AgF3 in P3221 | HSE06 hybrid DFT | calculated band gap 1.9 eV
Ti2WPb in P4/nmm | DFT (PBEsol) | calculated band gap 0.0 eV
Zr4GeTa2O14 in C2/c | HSE06 hybrid DFT | calculated band gap 3.5 eV
ZnHf4N3 in P63/mmc | HSE06 hybrid DFT | calculated band gap 0.0 eV
BaTiN2 in Pbca | DD-r2SCANH with spin-orbit coupling | calculated band gap 3.0 eV
Ti2SiB2 in P-6m2 | r2SCAN meta-GGA | calculated band gap 0.0 eV
CuTcO4 in P-3 | r2SCAN+U+rVV10 | calculated band gap 2.0 eV
BaSi2 in P4332 | HSE06 with spin-orbit coupling | calculated band gap 0.4 eV [observed: BaSi2 (orthorhombic BaSi2 type, Pnma): band gap = 1.3 eV (300 K, indirect)]
NdGaO3 in Pnma | HSE06 hybrid DFT (remark: 4f levels left out) | calculated band gap 5.6 eV [observed: band gap = 3.8 eV (single crystal)]
SbSe2 in C2/m | HSE06 hybrid DFT | calculated band gap 1.2 eV
VBr3 in R-3 | r2SCAN+rVV10 | calculated band gap 0.8 eV
KAgY2F8 in P21/m | HSE06 hybrid DFT | calculated band gap 5.7 eV